Computed values

stannite-type Cu₂CdSiTe₄, +2% (110) biaxial strain by DFT-r2SCAN => calculated E_g (direct) 0.541 eV